[r2SCAN+rVV10 shifted to the HSE06 gap] potassium tetrachloroborate [P2_1/m, No. 11]: static refractive index n(0) = 1.61, ion-clamped dielectric constant = 2.60, optical constant n at 589 nm = 1.63, optical birefringence (λ → ∞) = 0.015, Δn(589 nm) = 0.016, Abbe number (νd) = 56
[r2SCAN shifted to the HSE06 gap] AsCsF4O [P2_1/c, No. 14]: static refractive index n(0) = 1.50, ion-clamped dielectric constant = 2.25, optical constant n at 589 nm = 1.51, optical birefringence (λ → ∞) = 0.023, Δn(589 nm) = 0.024, Abbe number (νd) = 82
[r2SCAN+rVV10 shifted to the HSE06 gap] As2Rb2S6Sn [P-3, No. 147]: static refractive index n(0) = 2.41, ion-clamped dielectric constant = 5.82, optical constant n at 589 nm = 2.60, optical birefringence (λ → ∞) = 0.345, Δn(589 nm) = 0.476, photon energy at which the direct absorption coefficient reaches 1 μm⁻¹ = 1.81 eV
[r2SCAN+rVV10 shifted to the HSE06 gap] Cu2MoTe4 [I-42m, No. 121]: static refractive index n(0) = 3.65, ion-clamped dielectric constant = 13.3, optical constant n at 589 nm = 4.04, optical birefringence (λ → ∞) = 0.109, Δn(589 nm) = 0.123, photon energy at which the direct absorption coefficient reaches 1 μm⁻¹ = 1.04 eV
[r2SCAN shifted to the HSE06 gap] Bi4O4Se3 [Amm2, No. 38]: static refractive index n(0) = 3.24, ion-clamped dielectric constant = 10.5, optical constant n at 589 nm = 3.98, optical birefringence (λ → ∞) = 0.665, Δn(589 nm) = 1.447, photon energy at which the direct absorption coefficient reaches 1 μm⁻¹ = 2.14 eV
[r2SCAN shifted to the HSE06 gap] Al2B28La [P1, No. 1]: static refractive index n(0) = 3.75, ion-clamped dielectric constant = 14.1, optical constant n at 589 nm = 3.18, optical birefringence (λ → ∞) = 0.703, Δn(589 nm) = 0.437, photon energy at which the direct absorption coefficient reaches 1 μm⁻¹ = 0.48 eV
[r2SCAN+rVV10 shifted to the HSE06 gap] AgBr4NaSr [Imma, No. 74]: static refractive index n(0) = 1.77, ion-clamped dielectric constant = 3.15, optical constant n at 589 nm = 1.81, optical birefringence (λ → ∞) = 0.038, Δn(589 nm) = 0.042, Abbe number (νd) = 30
[r2SCAN shifted to the HSE06 gap] AlF5LiNa [C2/c, No. 15]: static refractive index n(0) = 1.33, ion-clamped dielectric constant = 1.78, optical constant n at 589 nm = 1.34, optical birefringence (λ → ∞) = 0.003, Δn(589 nm) = 0.003, Abbe number (νd) = 130
[r2SCAN+rVV10 shifted to the HSE06 gap] ClO3Tc [P2_1/c, No. 14]: static refractive index n(0) = 2.09, ion-clamped dielectric constant = 4.37, optical constant n at 589 nm = 2.18, optical birefringence (λ → ∞) = 0.039, Δn(589 nm) = 0.042, Abbe number (νd) = 17
[r2SCAN+rVV10 shifted to the HSE06 gap] K2S6UY2 [C2/m, No. 12]: static refractive index n(0) = 2.06, ion-clamped dielectric constant = 4.25, optical constant n at 589 nm = 2.13, optical birefringence (λ → ∞) = 0.151, Δn(589 nm) = 0.183, Abbe number (νd) = 18
[r2SCAN shifted to the HSE06 gap] O6PaScSr2 [P2_1/c, No. 14]: static refractive index n(0) = 1.93, ion-clamped dielectric constant = 3.72, optical constant n at 589 nm = 1.96, optical birefringence (λ → ∞) = 0.013, Δn(589 nm) = 0.014, Abbe number (νd) = 44
[r2SCAN+rVV10 shifted to the HSE06 gap] C22H13BrO3 [P-1]: static refractive index n(0) = 1.97, ion-clamped dielectric constant = 3.89, optical constant n at 589 nm = 2.19, optical birefringence (λ → ∞) = 0.558, Δn(589 nm) = 0.935, photon energy at which the direct absorption coefficient reaches 1 μm⁻¹ = 2.49 eV